tetragonal barium tungstate, (100) plane strained biaxially by +2% / HSE06 / c-axis lattice parameter: 12.97 Å / volumetric mass density: 6.162 g/cm³ / mean nearest-neighbor separation: 1.949 Å / shortest O–neighbor distance in the first coordination shell: 1.783 Å / first-shell O bond distance (max.): 1.786 Å / ε⊥ (normal to the (100) plane): -2.034 %; vs experimental value: unstrained BaWO4 (tetragonal, I41/a): a = 5.614, c = 12.715 Å, density = 6.4 g/cm³
rhombohedral neptunyl(VI) fluoride (space group R3̄m), uniaxial strain ∥ [112̄0]: +3% / rVV10+SOC / magnetic moment per atom: 0.15 μB/atom
tetragonal PtCo₄Ti₅ (space group P4/mmm) / EAM (force field) (remark: doubtful: it relaxed to a cell whose proportions differ from the given one's by over 8%) / stiffness matrix element C44: 88.86 GPa / Poisson's ratio (Hill): 0.371 / longitudinal wave velocity of the polycrystalline aggregate: 5.089 km s⁻¹ / transverse sound velocity vt of the polycrystalline aggregate: 2.307 km s⁻¹ / ΘD (elastic): 317.2 K
monoclinic Al₅Rh₂Ti (space group Cm), +1.6% strain along the [001] axis, no transverse cell relaxation / PBEsol / D(E) averaged from about 0.2 eV below to about 0.2 eV above EF: 0.537 states/eV per atom / energy difference ΔE with respect to the unstrained lattice: 2.747 meV/atom / uniaxial stress (+ tensile, − compressive): 3.608 GPa
orthorhombic ordered SrSe₀.₂₅Te₀.₇₅ (space group Cmmm), +2.4% strain along the [100] axis, no transverse cell relaxation / GLLB-SC / orientationally averaged effective hole mass (harmonic average): 0.497 m0
rhombohedral Ga₄Pd₂Sc (space group R3̄m), uniaxial strain ∥ [112̄0]: -1% / vdW-DF-C09 / D(E) averaged from about 0.2 eV below to about 0.2 eV above EF: 0.365 states/eV per atom
K2MoOCl5 (space group I4mm) / HSE06 / volumetric mass density: 2.518 g/cm³ / mean nearest-neighbor separation: 2.482 Å / a-axis lattice constant: 7.106 Å / c-axis lattice parameter: 9.597 Å / mean K-site bond distance (CN = 12): 3.509 Å
In4P2BiSb (space group Pmm2), -1% uniaxial strain along [100] / r²SCAN / first-shell Bi bond distance (max.): 2.855 Å / average transverse strain: 0.266 %